compound, space group, system, theory, work function [eV], lab value
Ta4N5, I4/m, (001) surface, r²SCAN+rVV10, 2.98, -
Sc5SiSe5, C2/m, (001) surface, r²SCAN, 4.39, -
Nb6OsAl, #200, (2 1 0) surface, r²SCAN, 4.08, -
iridium, -, (1 1 0) surface, r²SCAN+rVV10, 5.24, "work function 5.42 eV (fcc, single crystal, (110) face, field emission retarding potential)"